At the DFT-r2SCAN level, the (101) surface of ErZrSb (space group I4/mmm) (ending in half a plane of Er over Sb) shows a work function of 3.51 eV.